First-principles data

r2SCAN gives the (10-10) surface of Ti2C (P-3m1) (10.5 Å film) a mean distance to the closest neighbouring atom of 2.078 Å, a z_max − z_min of the slab's atomic positions of 9.197 Å and a shortest interatomic distance d_min of 2.012 Å.
HSE06 gives the orthorhombic Zn₃S₂Te (010) surface (Imm2, no. 44) (film thickness 11.9 Å) a mean distance to the closest neighbouring atom of 2.365 Å, a z_max − z_min of the slab's atomic positions of 10.28 Å and a shortest interatomic distance d_min of 2.289 Å.
r2SCAN gives the hexagonal Hf₂RuAl₃ (101̄0) surface (P6₃/mmc, no. 194) (film thickness 9.0 Å) a mean distance to the closest neighbouring atom of 2.710 Å, a z_max − z_min of the slab's atomic positions of 7.781 Å and a shortest interatomic distance d_min of 2.553 Å.
PBEsol predicts that a film with its surfaces parallel to the (100) planes of HfPd₂Cu (film thickness ca. 8 Å, Miller indices {110} in the underlying tetragonal lattice, Ni substitution at the outermost Cu positions) has a mean distance to the closest neighbouring atom of 2.670 Å, a thickness between the outermost atoms of 5.855 Å and a substituent–host NN distance in the slab of 2.605 Å.
r2SCAN gives the (111) surface of Ni2Si (Fm-3m) (6.1 Å film) a mean distance to the closest neighbouring atom of 2.237 Å, a z_max − z_min of the slab's atomic positions of 4.140 Å and a shortest interatomic distance d_min of 2.217 Å.
r2SCAN gives the tetragonal HfTi₃C₂N₂ (110) surface (P4mm, no. 99) (film thickness 6.5 Å) a mean distance to the closest neighbouring atom of 2.091 Å, a z_max − z_min of the slab's atomic positions of 4.601 Å and a shortest interatomic distance d_min of 1.986 Å.
r2SCAN predicts that the cubic Ir₃Rh (111) surface (Pm3̄m, no. 221) (film thickness 4.4 Å) has a mean distance to the closest neighbouring atom of 2.633 Å, a z_max − z_min of the slab's atomic positions of 2.274 Å and a shortest interatomic distance d_min of 2.617 Å.
r2SCAN gives the hexagonal La₂CrAl₃ (101̄0) surface (P6₃/mmc, no. 194) (film thickness 4.9 Å) a mean distance to the closest neighbouring atom of 2.888 Å, a z_max − z_min of the slab's atomic positions of 3.682 Å and a shortest interatomic distance d_min of 2.664 Å.
r2SCAN gives the orthorhombic Pt₂Cu₅Ge (100) surface (Pbam, no. 55) (film thickness 7.9 Å) a mean distance to the closest neighbouring atom of 2.467 Å, a z_max − z_min of the slab's atomic positions of 7.153 Å and a shortest interatomic distance d_min of 2.410 Å.
r2SCAN predicts that the rhombohedral ordered In₀.₅Ga₀.₅O (112̄0) surface (R3̄m, no. 166) (film thickness 4.5 Å) has a mean distance to the closest neighbouring atom of 1.956 Å, a z_max − z_min of the slab's atomic positions of 3.130 Å and a shortest interatomic distance d_min of 1.812 Å.
HSE06 predicts that the (010) facet of orthorhombic gallium tantalate (GaTaO₄) (Pbcn, no. 60) (film thickness 17.4 Å) has a mean distance to the closest neighbouring atom of 1.900 Å, a z_max − z_min of the slab's atomic positions of 16.11 Å and a shortest interatomic distance d_min of 1.836 Å.
r2SCAN predicts that the L12 titanium trialuminide (111) surface (film thickness 11.4 Å) has a mean distance to the closest neighbouring atom of 2.731 Å, a z_max − z_min of the slab's atomic positions of 9.495 Å and a shortest interatomic distance d_min of 2.670 Å.
r2SCAN predicts that the orthorhombic Nb₂Pd (100) surface (Fmmm, no. 69) (film thickness 5.4 Å) has a mean distance to the closest neighbouring atom of 2.722 Å, a z_max − z_min of the slab's atomic positions of 3.676 Å and a shortest interatomic distance d_min of 2.703 Å.
r2SCAN gives the (100) surface of Pt3Cu4 (C2/m) (5.2 Å film) a mean distance to the closest neighbouring atom of 2.558 Å, a z_max − z_min of the slab's atomic positions of 4.256 Å and a shortest interatomic distance d_min of 2.552 Å.
r2SCAN gives the orthorhombic BaIrP (001) surface (Cmce, no. 64) (film thickness 15.4 Å) a mean distance to the closest neighbouring atom of 2.583 Å, a z_max − z_min of the slab's atomic positions of 14.05 Å and a shortest interatomic distance d_min of 2.159 Å.
r2SCAN predicts that the (11-20) surface of AlSnS2 (R-3m) (5.2 Å film) has a mean distance to the closest neighbouring atom of 2.397 Å, a z_max − z_min of the slab's atomic positions of 3.817 Å and a shortest interatomic distance d_min of 2.236 Å.
HSE06+D3 predicts that an ultrathin sheet of monoclinic ZrSnS₄ (Cm, no. 8) (1 monolayer) has a mean distance to the closest neighbouring atom of 2.547 Å, a thickness between the outermost atoms of 2.913 Å, a cell parameter a of 3.644 Å and a b-axis length of 6.396 Å.
r2SCAN gives the rhombohedral V₃Mo₂ (112̄0) surface (R3̄m, no. 166) (film thickness 6.3 Å) a mean distance to the closest neighbouring atom of 2.555 Å, a z_max − z_min of the slab's atomic positions of 4.221 Å and a shortest interatomic distance d_min of 2.540 Å.
r2SCAN predicts that the trigonal Ni₂CuIn₂ (112̄0) surface (P3m1, no. 156) (film thickness 6.3 Å) has a mean distance to the closest neighbouring atom of 2.493 Å, a z_max − z_min of the slab's atomic positions of 4.556 Å and a shortest interatomic distance d_min of 2.445 Å.
PBEsol predicts that the tetragonal Sr₂Cu₂CoO₂S₂ (100) surface (I4/mmm, no. 139) (film thickness 3.8 Å) has a mean distance to the closest neighbouring atom of 2.166 Å, a z_max − z_min of the slab's atomic positions of 8.292 Å and a shortest interatomic distance d_min of 1.898 Å.
HSE06 predicts that the Sr2PbO4-type manganese orthogermanate (010) surface (film thickness 9.3 Å) (remark: not the ground state) has a mean distance to the closest neighbouring atom of 1.936 Å, a z_max − z_min of the slab's atomic positions of 7.884 Å and a shortest interatomic distance d_min of 1.831 Å.
r2SCAN gives the monoclinic AuAsTe (100) surface (C2/m, no. 12) (film thickness 17.7 Å) a mean distance to the closest neighbouring atom of 2.575 Å, a z_max − z_min of the slab's atomic positions of 15.36 Å and a shortest interatomic distance d_min of 2.503 Å.
HSE06+D3 gives an ultrathin sheet of monoclinic BiSb₂GaTe₆ (Cm, no. 8) (1 monolayer) a mean distance to the closest neighbouring atom of 2.817 Å, a thickness between the outermost atoms of 7.902 Å, a cell parameter a of 4.267 Å and a b-axis length of 7.189 Å.
HSE06 predicts that the monoclinic Ga₂AlB₂P₅ (010) surface (Cm, no. 8) (film thickness 5.3 Å) has a mean distance to the closest neighbouring atom of 2.067 Å, a z_max − z_min of the slab's atomic positions of 4.117 Å and a shortest interatomic distance d_min of 1.910 Å.